sodium hexafluorohafnate(IV) in C2/c, no. 15 was studied in r2SCAN meta-GGA (remark: without LO-TO splitting), where its top zone-centre optical mode equals 563 1/cm.